Computed values

transition state for the protolysis reaction Ti(CH3)Cl3 + HN(CH3)2 → Ti(N(CH3)2)Cl3 + CH4 in the gas phase, on the S = 0 spin surface | ωB97X-D3(BJ) | H-C distance (forming bond) 1.41 Å | Mayer bond order (MBO) of the H–C bond being formed 0.46
gas-phase protonolysis TS for Ni(CH2CHCH2)2 + CH3CH2OH → Ni(CH2CHCH2)(CH3CH2O) + CH3CHCH2, on the S = 0 spin surface | ωB97X-D3(BJ) | H-C distance (forming bond) 1.35 Å | Mayer bond order (MBO) of the H–C bond being formed 0.57
intermediate of the gas-phase protolysis Ti(CH3)2Cp2 + HI → Ti(CH3)2CpI + CpH, S = 0, reacting bonds present: only the original Ti-C and the newly formed H-C | ωB97X-D3(BJ) | r(H–C) for the bond made in the reaction 1.19 Å | hydrogen-carbon bond order from Mayer analysis for the bond that the reaction forms 0.64
the transition state of the gas-phase protolysis Sn(CH3)2(OH)2 + H2O → Sn(CH3)(OH)3 + CH4, singlet path | ωB97X-D3(BJ) | H-C distance (forming bond) 1.37 Å | Mayer bond order (MBO) of the H–C bond being formed 0.49